Calculated properties

Mg$_2$La$_3$In in P4/mmm, tetragonal by r2SCAN+rVV10 → formation energy from the elements -0.3 eV/atom
Mg$_2$Pd$_3$Zn in P4/mmm, tetragonal by MS-B86bl → formation energy from the elements -0.7 eV/atom